{"compound": "Cu (copper)", "space_group": "Fm-3m", "system": "substitutional F-P pair (both on Cu sites), 108-site supercell", "method": "DFT-r2SCAN", "remark": "the two sharing one site, which wasn't tried, may be lower", "F–P separation in the most stable configuration found [angstrom]": 3.05}